formula & space group & case & theory & remark & result & measured \\
\hline
LaTi3Si4 & Pm & Sb substituting for Si (site 3 of 4), 25% Sb & r2SCAN meta-GGA & - & lattice constant a 5.389 Å; lattice constant b 3.869 Å; mean distance from the doped site to its 9 nearest neighbours 2.910 Å & - \\
4H-SiC & P6$_{3}$mc & B$_{C}$ center (site 1 of 2), 1 in 16 & GGA-PBE & - & lattice constant a 3.101 Å; lattice constant c 10.21 Å; mean distance from the doped site to its 4 nearest neighbours 1.955 Å; change in volume per atom 1.389 % & - \\
rutile GeO$_{2}$ & P4$_{2}$/mnm & (1 0 0) surface, 6.6 Å film & PBE+D3(BJ) & - & ionization potential 8.42 eV & - \\
ScAlIn$_{2}$O$_{6}$ & R3 & - & GGA-PBE & - & calculated band gap 2.77 eV & - \\
GaAl$_{2}$ & C2/m & (1 0 0) surface, 21.0 Å film & GGA-PBE & doubtful & density of states within about 0.2 eV of the Fermi level 0.386 states/eV per atom & - \\
ordered In$_{0.8}$Ga$_{0.2}$As & Cm & Hg$_{In}$ center (site 4 of 4), 1 in 12 & r2SCAN meta-GGA & - & lattice constant a 7.376 Å; lattice constant b 4.263 Å; lattice constant c 17.55 Å; mean distance from the doped site to its 4 nearest neighbours 2.628 Å; change in volume per atom -0.172 % & - \\
Al$_{6}$P$_{5}$N & P31m & Vac$_{Al}$[0] center (site 3 of 3), 36-atom cell & r2SCAN meta-GGA & - & calculated widest gap near the Fermi level 0.554 eV; calculated gap between filled and empty levels 0.000 eV & - \\
B2 CoAl & Pm-3m & (110) surface, 6.0 Å film & GGA-PBE & - & density of states within about 0.2 eV of the Fermi level 0.845 states/eV per atom & - \\
NiSi & - & (010) surface slab, about 8 Å thick, with Pt for the outermost Ni & GGA-PBEsol & - & density of states within about 0.2 eV of the Fermi level 0.218 states/eV per atom & - \\
BaSeS3 & P21/m & (001) surface, 13.6 Å film & GGA-PBEsol & - & electron affinity 3.92 eV & - \\
Si2C & Imm2 & neutral Si vacancy (next to 4 Si), 30-atom cell & GGA-PBE & - & density of states within about 0.4 eV of the Fermi level 0.099 states/eV per atom & - \\
ScZrCu$_{2}$ & P4/mmm & (1 1 0) surface, 4.5 Å film & GGA-PBEsol & - & density of states within about 0.2 eV of the Fermi level 1.365 states/eV per atom & - \\
ordered W$_{0.5}$Mo$_{0.5}$Te$_{2}$ & P$\bar{3}$m1 & Nb$_{W}$ center, 1 in 6 & rev-vdW-DF2 & doubtful: the moment doesn't fit the electron count, so bands are partly filled on this k-mesh & calculated widest gap near the Fermi level 0.457 eV; calculated gap between filled and empty levels 0.000 eV & - \\
zinc-blende CdSe & F$\bar{4}$3m & (1 1 0) surface, 8.6 Å film & GGA-PBE & doubtful: it includes the strain energy of another functional's geometry & surface energy 0.26 J/m² & - \\
NbMoAl$_{6}$ & P4/mmm & O$_{i}$[0] center, 32-atom cell & GGA-PBE & - & largest shift of a host atom 0.151 Å & - \\
La2C3 & I-43d & neutral C vacancy, 40-atom cell, La-rich & PET-OMat-S (machine-learned potential) & - & formation energy 0.71 eV & - \\
fluorite-type PtGa$_{2}$ & - & Vac$_{Ga}$[0] center, 24-atom cell & r2SCAN meta-GGA & - & mean outward shift of the defect site's first shell of neighbours 0.061 Å; largest shift of a host atom 0.065 Å & - \\
rutile-type ZnF$_{2}$ & - & - & GGA-PBEsol & - & static dielectric constant 7.8 & - \\
In4TeSeS2 & Cm & sheet, 2 layers & DFT-LDA & doubtful & ionization potential 6.04 eV & - \\
ordered In$_{0.875}$Ga$_{0.125}$N & P3m1 & Vac$_{In}$[0] center (site 1 of 7), 48-atom cell, from the pure elements & PBE+D3 & doubtful: it includes the strain energy of another functional's geometry & formation energy 6.04 eV & - \\
rock-salt ScC & Fm-3m & - & GGA-PBE & - & calculated band gap 0.00 eV & band gap = 0 eV (a metal, no gap) \\
ordered MgS$_{0.8}$Te$_{0.2}$ & I$\bar{4}$m2 & (1 0 0) surface, 6.2 Å film & DFT-LDA & - & electron affinity 3.26 eV & - \\
In2GaAs2Sb & Imm2 & (010) surface, 13.1 Å film & GGA-PBEsol & doubtful: it includes the strain energy of another functional's geometry & surface energy 0.55 J/m² & - \\
InGe2BiSe5 & P3m1 & - & rev-vdW-DF2 & - & lattice constant a 4.009 Å; lattice constant c 16.48 Å & - \\